DFT results

La3CSb (space group Pnma, #62) by r2SCAN => computed band gap Eg 0.0 eV
CaTa2O6 (calcium metatantalate) (space group Pmc21, #26) by HSE06 => computed band gap Eg 4.6 eV [measured: CaTa2O6 (phase not stated): band gap 4.0 eV]
BaMg2N2 (space group P-3m1) by DD-r²SCANH with spin-orbit coupling => computed band gap Eg 2.3 eV
CaSr2F6 (space group P-3m1, #164) by HSE06 => computed band gap Eg 9.0 eV
Nb2BaO4 (space group Cmm2, #35) by HSE06 with spin-orbit coupling => computed band gap Eg 1.4 eV
HfPd2Ba4O8 (space group Immm, #71) by HSE06 => computed band gap Eg 1.7 eV
MnMg2N2 (space group Ibca, #73) by HSE06 => computed band gap Eg 2.0 eV
AuYBaTe3 (space group Cmcm, #63) by HSE06 with spin-orbit coupling => computed band gap Eg 1.0 eV
Ba(N3)2 (barium azide) (space group Fddd, #70) by HSE06 => computed band gap Eg 5.0 eV
BSe (boron monoselenide) (space group C2/m, #12) by HSE06 => computed band gap Eg 3.0 eV
Sr2P (space group R-3m, #166) by r2SCAN => computed band gap Eg 0.0 eV
Li2SrSiO4 (lithium strontium orthosilicate) (space group P3121, #152) by HSE06 => computed band gap Eg 6.5 eV
LiYGaPN4 (space group I-4) by r2SCAN => computed band gap Eg 3.6 eV
LiP3 (space group P3112, #151) by r²SCAN+rVV10 => computed band gap Eg 0.5 eV
Cs2MnAlC6N6 (space group Fm-3m, #225) by r²SCAN+rVV10 => computed band gap Eg 3.5 eV
Ti3AlZn3LaO12 (space group R-3, #148) by HSE06 => computed band gap Eg 3.8 eV